Calculated properties

Ti13Co8Al9 (R3m) by r²SCAN -> nearest neighbours (Co–Al) 2.40 Å, nearest neighbours (Ti–Co) 2.40 Å